Computed values

At the optB86b-vdW level, Se3Tl2 (P21/c) shows a magnetization M of 0.00 μ_B/atom.